Formula & Space group & Theory & Result \\
\hline
Ta₃V₃C & No. 227 & r²SCAN & average net Bader charge per Ta atom 0.71 e; average net Bader charge per V atom -0.01 e; average net Bader charge per C atom -2.10 e \\
Ba₈IrIn₂ & No. 12 & r²SCAN & worst-axis resistivity scaling figure of merit ρ0 × λ 93.3 ×10⁻¹⁶ Ω m²; transport spin polarization 21 % \\
Ta₄ZnAlC₂ & No. 187 & r²SCAN & partial DOS of Ta 5d states at EF per eV and Ta atom 0.62; partial DOS of Zn 3d states at EF per eV and Zn atom 0.028; partial DOS of Al 3p states at EF per eV and Al atom 0.12; partial DOS of C 2p states at EF per eV and C atom 0.067 \\
Bi₂Te & No. 141 & HSE & computed band-gap energy (incl. SOC) 0.00 eV \\
Gd₂AlGe₂ & No. 15 & r²SCAN & imaginary part of the dielectric constant due to interband transitions at 3 eV 16; imaginary part of the dielectric constant due to interband transitions at 5 eV 9.8 \\
V6CrGe & Amm2 & r²SCAN & avg. Im ε_inter for λ from 800 to 2500 nm 52 \\
NiH₂P₂O₆·6H₂O & No. 14 & r2SCAN+U+rVV10 shifted to the HSE06 gap & photon energy hν at the 1 per micron onset of direct absorption 7.37 eV; computed offset of the absorption onset above the band gap 0.93 eV; photon energy hν at the 10 per micron onset of direct absorption 7.64 eV; α at 589 nm (direct transitions only) 0.00 per μm; ideal solar cell efficiency for a 0.5 μm thick absorber with direct absorption only 0.0 % \\
C₁₃H₁₆N₂O₉ & No. 4 & r2SCAN+rVV10 & computed minimum direct energy gap 3.87 eV \\
RuPdAl₂ & No. 123 & r²SCAN & imaginary part of the dielectric constant due to interband transitions at 3 eV 11; imaginary part of the dielectric constant due to interband transitions at 5 eV 6.2 \\
BaHTe & No. 160 & r2SCAN+rVV10 & mean atomic volume 29.3 Å³/atom \\
Ta₂V₄Co₃C₃ & No. 15 & r²SCAN & magnetic moment per atom 0.18 μB/atom \\
FrRb₂Ag₃As₂ & No. 166 & r2SCAN+rVV10 & E_above_hull 0.0 meV/atom; density 5.96 g/cm3; SOC-corrected formation energy -0.428 eV per atom \\
Nb₂P₄O₁₅ & No. 2 & r2SCAN + SOC & valence-band spin-splitting energy 0.00 meV; spin-splitting parameter α of the valence band 0.00 eV Å; conduction-electron spin splitting 0.00 meV; linear spin-splitting coefficient of the conduction band 0.00 eV Å \\
Cs₂NbIBr₅ & No. 107 & r2SCAN+rVV10 & magnetic moment per atom 0.11 μB/atom \\
BiCuTe₂ & No. 62 & r2SCAN shifted to the HSE06 gap + SOC & na(589 nm) 4.42; RI at 589 nm (along b) 4.24; refractive index for 589 nm light polarised parallel to the c-axis 4.67 \\
LaMg₇ & No. 187 & r²SCAN & real part of the dielectric function at 633 nm -20; imaginary dielectric function ε2(633 nm) 17 \\
Pt4AgAu4 & I4/mmm & r²SCAN & 400–700 nm absorption cross section per volume of a sphere in water in the small-particle limit 18 μm²/μm³; 700–1350 nm absorption cross section per volume of a sphere in water in the small-particle limit 4.0 μm²/μm³ \\
C13H21NO2 & P-1 & r2SCAN+rVV10 & B/G 2.04; speed of sound (longitudinal) 4.02 km s⁻¹; transverse speed of sound 2.19 km s⁻¹; average acoustic velocity 2.44 km s⁻¹; Debye temperature TD 362 K; lower limit of lattice thermal conductivity 1.2 W m-1 K-1 \\
CrIrGa₂ & No. 225 & r²SCAN & computed energy gap 0.00 eV \\
Ru₃Al₂Sn & No. 123 & r²SCAN & shear modulus G 111 GPa; Young's modulus E 285 GPa; Poisson's ratio ν 0.28; density 9.22 g/cm3; modulus of hydrostatic compression 215 GPa; elastic anisotropy (universal index) 0.04 \\
Ca₂FeTaO₆ & No. 11 & r2SCAN+U & formation energy -3.00 eV per atom \\
Na₂MgSiO₄ & No. 33 & r²SCAN & CBM effective mass 0.46 m_0 \\
Bi2MgPtO6 & P21/c & HSE & computed minimum direct energy gap 2.90 eV; computed band-gap energy (incl. SOC) 2.60 eV; computed minimum vertical band gap in the presence of SOC 2.74 eV \\
Y6PdSe2S3 & C2/m & r²SCAN & elastic stiffness constant C46 -9.6 GPa \\